B2Ni2TaW (P2_1/m) | DFT (r2SCAN) | B0: 312 GPa
ScTi2N3 (Immm) | DFT (r2SCAN) | formation energy from the elements: -2.01 eV/atom